Compound, System, Theory, Remark, Bader charge of the reacting Ru atom at the transition state [e], Bader charge of the reacting C atom at the transition state [e], Bader charge of the reacting H atom at the transition state [e]
clean ruthenium (0001) surface, "reaction HfCp(NMe2)3 → C11H22HfN3* + H* (by C-H scission; HfCp(NMe2)3 = (cyclopentadienyl)tris(dimethylamido)hafnium) at a full inhibitor layer of (dimethylamino)dimethyl(octyl)silane (bound by SiMe2(nOct)(NMe2) → SiC12H28N* + ½ H2; 1.9 per nm²), less one molecule per cell,, 1.57 nm² supercell", r2SCAN+rVV10, the reference layer relaxed to a lower form, 0.06, 0.26, -0.10